Calculated properties

imidazole adsorbed on amorphous SiO2 with 2.1 OSiMe3 and 2.1 OH per nm², adsorbed as the whole molecule, 0.69 per square nanometre by r2SCAN+rVV10 (remark: distant slab atoms move, so it may depend on the cell's size; one small patch, and a learned potential made the glass; the surface is metastable, as it has a lower form) -> shortest hydrogen bond donated by surface O-H groups, H···N distance 1.60 Å, largest-magnitude change in C-N bond length on adsorption (signed) -0.012 Å